{"compound": "monoclinic gallium chromium sulfide GaCr5S8", "space_group": "Cm, monoclinic", "method": "r2SCAN", "m_e* (3° from [001]) [m_0]": 1.5, "m_e*[010] [m_0]": 1.6, "effective mass of electrons at an angle of 3° to the normal of the (100) plane [m_0]": 6.1}